Computed values

the gas-phase dissociative ionization e⁻ + HfCl4(OH2) → HfCl3(OH2) + Cl⁺ + 2 e⁻ / CCSD(T)//ωB97X-D3(BJ) (remark: not checked against measurements) / Eth (thermochemical, 0 K): 18.02 eV
a-InGaZnO₄ surface at a coverage of 6.9 OH/nm², band of the bend of OH bonded to Ga and In (the 3rd highest in wavenumber of 3 such; 2 modes per cell) at the reacting site before the step O-H* + AlMe3 → O-AlMe2* + CH4, in-plane cell area of 1.2 nm² / rev-vdW-DF2 (remark: not checked against measurements; one small patch, and a learned potential made the glass) / infrared intensity per cell for polarization perpendicular to the surface: 11 km/mol
In at the coincidence interface of Mo(110) with β-Si3N4(0001), one solute atom per 1.05 nm², matched at 15:2 surface cells, rotated by 19.5°, Si3N4 strained by 3.6% and 1.5% / GGA-PBEsol (remark: the same calculation in r2SCAN missed its lab check; an idealized interface, with no sites tried inside the Si3N4; the fracture surfaces are metastable; the parted face has a broken bond, near which the guest sits; includes a transfer of charge that parted faces wouldn't have) / change in Griffith work of interfacial separation per solute atom (Rice-Wang, negative if embrittling), solute on the Si₃N₄ fracture surface: -1.39 eV
interstitial Si near the interface of HfO2/SiO2 on Si(001), 2.2 Å into the amorphous SiO2 from interface 2, the first interface of SiO2 with HfO2, bonded to 4 O at charge +2, bonded to 2 O at charge 0 / HSE (remark: one site in one model; one charge is only metastable; includes a wider rearrangement of the stack; the defect moves or rebonds away from this site; not converged with the cell's size; its depth differs with its charge; this method missed its lab check) / thermodynamic transition level ε(+2/+1) relative to the Si valence band maximum: 1.42 eV / (+2/+1) charge transition level below the CBM of Si: -0.29 eV / thermodynamic transition level ε(+2/+1) relative to the valence band maximum of amorphous SiO₂: 5.08 eV / (+2/+1) charge transition level below the CBM of amorphous SiO₂: 2.39 eV / thermodynamic transition level ε(+2/+1) relative to the valence band maximum of amorphous HfO₂: 4.61 eV / (+2/+1) charge transition level below the CBM of amorphous HfO₂: 0.94 eV
clean Pt(111) surface, As atom (bonded to 3 H, and to Pt of the surface) of intact adsorbed AsH3, 0.94 nm⁻² coverage / RPBE ΔSCF on r²SCAN+rVV10 geometries (remark: its lab check passed, but had no case like this; its calibration, in a metal, may not carry over; at best metastable, as a reacted form is lower) / EB(As 3d5/2) (EF = 0, calibrated to one experimental line): 42.58 eV
GaN(0001)-2×2, N adatom structure, H-covered, reaction Zn(C2H5)2(g) + H* → ZnC2H5* + C2H6(g) (exchange with a surface group; the molecule's C atom bonds to the surface group's H atom, and the rest of the molecule stays on the surface) at a surface N adatom, A = 1.05 nm² per surface cell / r²SCAN+rVV10 (remark: not checked against measurements; a lower path may exist) / activation energy from the adsorbed state: 1.46 eV / transition-state energy relative to the separated reactants: 0.74 eV / reverse barrier from the adsorbed products: 2.00 eV / effective energy barrier including the desorption step (largest climb from any state to any later state): 1.46 eV
amorphous indium zinc oxide with an atomic In:Zn ratio of 5:1, O atom (bonded to 4 In at 2.10 to 2.34 Å), non-defective cell, melt-quench realization 6 / LAK on r²SCAN geometries (remark: such values missed their lab check; a learned potential made the glass) / C_Q (e²qQ/h) of ¹⁷O: -2.02 MHz
amorphous indium gallium oxide with an atomic In:Ga ratio of 1:2, Ga atom (bonded to 4 O at 1.85 to 1.88 Å), non-defective cell, melt-quench realization 5 / LAK on r²SCAN geometries (remark: such values missed their lab check; a learned potential made the glass) / nuclear quadrupole coupling constant C_Q of ⁷¹Ga: -12.1 MHz
near-interface H interstitial in Al₂O₃/Ge(001), 0.2 Å into the Ge from interface 1, the upper (001) face of Ge against Al2O3, bonded to 1 O at charge +1, bonded to 1 Ge at charge -1 / HSE (remark: one site in one model; one charge is only metastable; its depth differs with its charge; this method missed its lab check; includes rebonding) / configuration coordinate displacement ΔQ for the +1/-1 transition: 12.9 amu^½ Å
otherwise clean germanium (001)-(2×1) surface, reaction BCl* → B* + Cl* (decomposition of an adsorbed fragment; the group's Cl moves to a surface Ge atom that is bonded to its site) bridging neighbouring atoms of two dimers in one row (Ge and Ge), A = 2.56 nm² per surface cell / transition-state theory on r²SCAN+rVV10 (remark: this method missed its lab check on barriers; the reference surface relaxed to a lower form; the surface rearranged as it relaxed) / lg(k/s⁻¹) at 300 °C: -0.2 / lg(k/s⁻¹) at 400 °C: 1.7 / lg(k/s⁻¹) at 500 °C: 3.1
second transition state in the aqueous cleavage of the Ge-O bond of Ge(OH)3-OH by OH⁻, 3 further explicit waters, etchant at 1 mol/L, associative path; at this point: Ge-O breaks and 2 H transfers / B3LYP-D4/C-PCM / Ge–O distance to the leaving group: 2.418 Å / abs(ν_imag): 112 cm-1
α-Al2O3 in R-3c, Zn on Al's site next to Zr on Al's site, charge -1, spin 1/2, about C1 symmetry / DD-PBE0 on HSE06 geometries / N↑ − N↓ summed over all Al atoms: 0.03 electrons / N↑ − N↓ summed over all O atoms: 0.26 electrons / N↑ − N↓ summed over all Zn atoms: 0.01 electrons / N↑ − N↓ summed over all Zr atoms: 0.71 electrons
ZB GaAs, Si_As–O_As complex, charge 0, Cs symmetry, local vibrational mode: the 3rd highest of 6 / r²SCAN / harmonic vibrational frequency: 392 cm-1 / harmonic vibrational frequency (64-site supercell, single k-point): 396 cm-1 / harmonic vibrational frequency with ¹⁸O substituted for ¹⁶O at the defect O atom: 372 cm-1
NbC in Fm-3m, Mg migration by the vacancy mechanism, on Nb's site, paired with a vacancy of Nb / optB86b-vdW on r²SCAN geometries (remark: the same calculation in r2SCAN missed its lab check) / activation energy of diffusion at a fixed vacancy concentration: 5.18 eV
third intermediate in the aqueous cleavage of the Ti-O bond of TiF3-OSi(OH)3 (a cluster model of a silicate of Ti) by HF2⁻, 3 further explicit waters, etchant at 1 mol/L, a path on which the metal first binds the new group; at this point: with the bond whole and a new group other than water on the metal / B3LYP-D4/C-PCM / Ti–O distance to the leaving group: 2.229 Å
4H-SiC, v_Si–S_C complex, 4H polytype, charge -1, spin 1/2, on the hexagonal site of C and the quasi-cubic site of Si, about C1 symmetry, nucleus: Si with 4 C at 1.84 to 1.89 Å, 1.84 Å from the atom with the most spin / PBEsol on HSE06 geometries (remark: the isotropic part lacks core polarization) / isotropic part of the ²⁹Si hyperfine tensor: 23.2 MHz / A_dip(²⁹Si) (A∥ = A_iso + 2A_dip): 0.47 MHz
alpha-quartz SiO2 in P3221, C on O's site next to interstitial Cu, net spin 1 μB at charge -2 and 0 μB at charge -3, in a metastable form at charge -3 / DD-r²SCAN (remark: one charge is never the lowest (negative U); an unsure charge correction) / E(2-/3-) - E_VBM: 9.12 eV / E_CBM - E(2-/3-): 1.46 eV
Si-H bond oxidation by H₂O₂ together with HCl in water, with the Si(SiH₃)(OH)₂-H cluster representing silicon, nonconcerted oxidation, 3 additional explicit H₂O, 1 M preformed etchant complex / ωB97M-V/C-PCM//B3LYP-D4 (remark: this method missed its lab check; the change with temperature is unreliable) / common logarithm of the transition-state theory (TST) rate per bond per second with 1 molar pre-associated etchant at 80 °C: -3.9
Si in P6₃/mmc, hexagonal-diamond structure, in shear on (10-10) along [-12-10], other stresses relaxed / r²SCAN / ΔV/V0 at shear strain γ = 1.4%: 0.0 % / ΔV/V0 at shear strain γ = 3.5%: 0.0 % / ΔV/V0 at shear strain γ = 7%: -0.1 % / ΔV/V0 at shear strain γ = 10.5%: -0.2 % / ΔV/V0 at shear strain γ = 14%: -0.5 % / ΔV/V0 at shear strain γ = 17.5%: -0.9 %
excess carbon atom in a-Ti₃₅Si₂₂N₄₃, in one cell, at the highest saddle of the easiest endless path, with nearby atoms Si 1.77, Ti 1.94, Ti 1.98 Å away / r²SCAN (remark: a learned potential made the glass) / Bader charge on C: -1.86 e / rough estimate of the partial volume of carbon: 13.1 Å3 / change in net moment of the cell on inserting carbon: -2.04 μ_B / maximum host-atom displacement (Si atom): 0.88 Å
atomic hydrogen adsorbed on ZrAl₃(110) (D0_23 structure, Al termination), in-plane cell area 1.47 nm² / r²SCAN+rVV10//rev-vdW-DF2 (remark: not checked against measurements; lies above a mixture of thinner and denser layers in rev-vdW-DF2) / average formation energy per adsorbed species at 10.2 per square nanometre, relative to H₂ in the gas phase: -0.17 eV / average formation energy per adsorbed species at 14.3 per square nanometre, relative to H₂ in the gas phase: -0.11 eV / average formation energy per adsorbed species at 16.3 per square nanometre, relative to H₂ in the gas phase: -0.10 eV
reaction Ru(EtCp)(dmpd)* → Ru(dmpd)* + (EtCp)* on Ru(0001) precovered with 7.5 NH per nm², 1.59 nm² cell, dmpd: 2,4-dimethylpentadienyl / harmonic transition-state theory on rev-vdW-DF2 (remark: this method missed its lab check on clean surfaces' barriers; the layer has a lower arrangement that the search missed; DFT didn't follow the whole path; may be too fast, as any rise to the separated fragments isn't counted) / log10 of the forward rate constant in s⁻¹ at 200 °C: -3.0 / log10 of the forward rate constant in s⁻¹ at 300 °C: 0.0 / log10 of the forward rate constant in s⁻¹ at 400 °C: 2.1 / log10 of the reactive sticking probability at 300 °C, assuming no blocking by the layer: -10.8
MoO₂NBr* → MoO₂Br* + N* on the Mo/N-terminated β-Mo₂N(001) surface / harmonic transition-state theory on RPBE//rev-vdW-DF2 / log10 of the forward rate constant in s⁻¹ at 200 °C: 4.5 / log10 of the forward rate constant in s⁻¹ at 300 °C: 6.0 / log10 of the forward rate constant in s⁻¹ at 400 °C: 7.1 / log10 of the reverse rate constant in s⁻¹ at 300 °C, per site at unit coverages: 3.6
clean β-Si₃N₄(0001) surface, surface N atom (bonded to 2 Si, and to C of the adsorbate; 0.2 Å below the adsorbate-free surface's top heavy atom) beside reacted octafluorocyclobutane (split into C4F5 (on N and Si) and 3 × F (on Si)), 0.67 nm⁻² coverage / r²SCAN+rVV10 (remark: the surface is metastable, as it has a lower form; other products may be lower) / minimum N–Si bond length: 1.75 Å / longest N–Si bond length: 1.79 Å / substrate–adsorbate bond distance d(N–C): 1.43 Å